At the BLYP level, ordered Hf2Ge0.5Si0.5 [I422] shows a D(E) averaged from about 0.4 eV below to about 0.4 eV above EF of 0.493 states/eV per atom.
At the DFT (LDA) level, SnIr2GeSe8 [P-1] shows a D(E) averaged from about 0.4 eV below to about 0.4 eV above EF of 0.610 states/eV per atom.
According to HSE12+SOC, Zr4Mo4Al3Ga [Amm2] has a D(E) averaged from about 0.4 eV below to about 0.4 eV above EF of 0.378 states/eV per atom.
At the DFT (r2SCAN) level, VHfCo2 [P4/mmm] shows a D(E) averaged from about 0.4 eV below to about 0.4 eV above EF of 0.683 states/eV per atom, a spin polarization near the Fermi level of 71.59 %, a maximum phonon frequency at Γ (simulation cell) of 241.2 cm⁻¹ and a maximum local spin moment of 1.313 μ_B.
At the DFT (r2SCAN) level, niobium monoselenide [P-6m2] shows a D(E) averaged from about 0.4 eV below to about 0.4 eV above EF of 0.656 states/eV per atom and a maximum phonon frequency at Γ (simulation cell) of 267.2 cm⁻¹.
At the DFT (r2SCAN) level, Al3PtNb2 [P63/mmc] shows a D(E) averaged from about 0.4 eV below to about 0.4 eV above EF of 0.391 states/eV per atom.
According to DFT (r2SCAN), Ti7MnGe4 [C2/m] (-0.8% biaxial strain in the (001) plane) has a D(E) averaged from about 0.4 eV below to about 0.4 eV above EF of 0.684 states/eV per atom, a strain energy Es of 2.208 meV/atom and a mean biaxial stress (tension positive) of -2.970 GPa.
At the HISS level, Ni10MoV [P-1] shows a D(E) averaged from about 0.4 eV below to about 0.4 eV above EF of 0.506 states/eV per atom.
At the DFT (r2SCAN) level, SnHf3 [Pm-3n] shows a D(E) averaged from about 0.4 eV below to about 0.4 eV above EF of 1.052 states/eV per atom.
At the hybrid DFT (HSE06) level, Bi4Au3CuAg4 [I-42m] (on the lattice of Ag4CuAu3Sb4) shows a D(E) averaged from about 0.4 eV below to about 0.4 eV above EF of 0.255 states/eV per atom.
According to DFT (LDA), WSnZn2Mg2O8 [C2/m] has a D(E) averaged from about 0.4 eV below to about 0.4 eV above EF of 0.296 states/eV per atom.
At the DFT (r2SCAN) level, 1T-VSe2 [P-3m1] shows a D(E) averaged from about 0.4 eV below to about 0.4 eV above EF of 0.586 states/eV per atom, a spin polarization near the Fermi level of 78.80 % and a maximum local spin moment of 1.309 μ_B.
At the HISS level, Pd2Hf [Fmmm] shows a D(E) averaged from about 0.4 eV below to about 0.4 eV above EF of 0.410 states/eV per atom.
At the optB88-vdW level, SnNb2 [Fmmm] shows a D(E) averaged from about 0.4 eV below to about 0.4 eV above EF of 0.568 states/eV per atom.
According to BEEF-vdW, SrMgZn2Ge2 [C2/m] has a D(E) averaged from about 0.4 eV below to about 0.4 eV above EF of 0.178 states/eV per atom.
At the DFT (r2SCAN) level, Al4Ir6VTa [I4/mmm] shows a D(E) averaged from about 0.4 eV below to about 0.4 eV above EF of 0.351 states/eV per atom.
At the HISS level, Ti5AgPt4 [Pmmm] shows a D(E) averaged from about 0.4 eV below to about 0.4 eV above EF of 0.603 states/eV per atom.
At the DFT-PBEsol level, Nb2MgCaB8 [Immm] shows a D(E) averaged from about 0.4 eV below to about 0.4 eV above EF of 0.209 states/eV per atom, a G_VRH of 183.8 GPa, a VRH Young's modulus of 419.6 GPa, a νH of 0.141, a polycrystalline longitudinal sound velocity of 9.643 km/s and a transverse wave speed cT in a polycrystalline solid of 6.232 km/s.
At the DFT (r2SCAN) level, PbSnCu4Se6 [Cm] shows a D(E) averaged from about 0.4 eV below to about 0.4 eV above EF of 0.379 states/eV per atom.
At the optB88-vdW level, WCr3Sb8 [P422] (-3.6% biaxial strain in the (110) plane) shows a D(E) averaged from about 0.4 eV below to about 0.4 eV above EF of 0.640 states/eV per atom, a spin polarization near the Fermi level of 22.85 % and a maximum local spin moment of 2.895 μ_B.
At the DFT-PBEsol level, Pb3La6O2 [I4/mmm] (on the lattice of La6Sn3O2) shows a D(E) averaged from about 0.4 eV below to about 0.4 eV above EF of 0.576 states/eV per atom.
At the hybrid DFT (HSE06) level, ordered Sn0.25Ge1.75Pb [P3m1] (remark: doubtful) shows a D(E) averaged from about 0.4 eV below to about 0.4 eV above EF of 0.166 states/eV per atom.
At the N12 level, Ir2VTaO8 [Immm] (+1% biaxial strain in the (001) plane) shows a D(E) averaged from about 0.4 eV below to about 0.4 eV above EF of 0.505 states/eV per atom, a maximum local spin moment of 0.000 μ_B, a strain energy Es of 4.139 meV/atom and a mean biaxial stress (tension positive) of 6.585 GPa.
At the optB88-vdW level, Zr2Sb [I4/mmm] shows a D(E) averaged from about 0.4 eV below to about 0.4 eV above EF of 0.716 states/eV per atom.